{"formula": "ZnInGaO4", "sg": "R3m", "case": "vacancy on O's site, ordered model, (1 Ga + 3 In)-coordinated O site, neutral", "xc": "PBEsol", "remark": "its small supercell probably lowers the symmetry; a lower structure may have been missed; this charge state may not be the stable one", "radial distance r from the vacancy site to each of the 2 nearest In atoms [Å]": 2.14, "d(vacancy–In) for the 3rd closest In [Å]": 2.21, "separation between the vacancy site and its nearest Ga neighbour [Å]": 2.22, "radial distance r from the vacancy site to each of the 3 nearest O atoms [Å]": 2.59}